Q: What does r2SCAN+D3(BJ) give for K2SrSnS4 [#121] (-1.5% equibiaxial strain in (001))?
A: The average volume per atom is 25.6 Å^3/atom.

Q: What does DFT (PBEsol) give for AuSnSb [#156]?
A: The DOS within ~0.2 eV of EF is 0.442 states/eV per atom and the Fermi-surface average of vF is 11.12 10⁵ m/s.

Task: estimate the PBEsol+D3(BJ) result for Na3SrCa2AsSb2 [#38].
Answer: conduction-band effective mass 0.25 m₀

Q: What does PBEsol+DMFT give for NaRhS2 [#164]?
A: The largest local d moment surviving at long times in the paramagnet is 0.044 μ_B and the max. instantaneous d moment is 1.159 μ_B.